Calculated properties

Calculations on an In atom (neighbours O at 2.15, 2.16, 2.19, 2.19, 2.26 and 2.35 Å; nearest metal In at 3.30 Å; 4.85 Å from the defect) at an O vacancy (charge +1; the missing O was bonded to 1 In, 1 Ga and 2 Zn; nearest metals In at 1.7 Å, Ga at 2.0 Å, Zn at 2.3 Å, Zn at 2.6 Å and Ga at 3.5 Å) in a-InGaZnO$_4$ model prepared by cooling at 3 K/ps with HSE06 on r²SCAN geometries (remark: not checked against measurements; a learned potential made the glass; this method's Ga and In couplings were 30 to 70% too small in two measured radicals; the isotropic part lacks core polarization; this form is never the stable one in HSE06) yield a Fermi contact term for ¹¹⁵In of 55.6 MHz, a principal ¹¹⁵In hyperfine coupling constant of least magnitude of 54.9 MHz, a ¹¹⁵In A-tensor principal value (middle by absolute value) of 55.0 MHz and a ¹¹⁵In A-tensor principal value (largest by absolute value) of 56.9 MHz.